First-principles data

When LiAg2Al in Fm-3m (r2SCAN structure) is calculated with DFT-HSE06, the ballistic conductance per unit area across the (001) plane is 0.858 ×10¹⁵ S/m², the ballistic conductance per unit area across the (110) plane is 0.845 ×10¹⁵ S/m² and the ballistic conductance per unit area across the (111) plane is 0.875 ×10¹⁵ S/m².